First-principles data

When rocksalt aluminum nitride (-0.75% uniaxial strain along [001]) is calculated with MN12-L, the hole mass (harmonic mean over directions) is 0.677 m_e.

When NaCdInCl6 (space group #149) is calculated with PBEsol (remark: doubtful), the hole mass (harmonic mean over directions) is 2.606 m_e.

When LaPtSbO6 (space group P-31c) is calculated with r2SCAN (remark: doubtful), the hole mass (harmonic mean over directions) is 2.832 m_e.

When Mg2Pb5Se2Te5 (space group R3m) is calculated with r2SCAN (remark: doubtful: the gap is so narrow that the bands may be inverted), the hole mass (harmonic mean over directions) is 0.929 m_e.